First-principles data

r2SCAN gives MnFeNiAs in Cmcm a computed band gap of 0.0 eV. r2SCAN predicts that Cs3Cu3Sb2 in R-3m has a formation energy of -0.3 eV per atom. r2SCAN+rVV10 gives FrCu2VS4 in Ama2 a net magnetic moment of 0.0 μB per atom. HSE06 predicts that Na2K3Se4I in P63/mmc has a computed least direct gap of 1.88 eV. r2SCAN gives NbNaSi2O6 in C2/c a volume of 11 Å³ per atom. r2SCAN+rVV10 predicts that Mg2SeI2 in P-3m1 has a computed band gap of 3.0 eV. r2SCAN+rVV10 predicts that SiNHCl7 in P1 has a net magnetic moment of 0.0 μB per atom. DD-RSH-CAM with spin-orbit coupling predicts that Cs2TeI6 in Fm-3m has a computed excess of the least direct gap over the band gap by DD-RSH-CAM of 0.28 eV.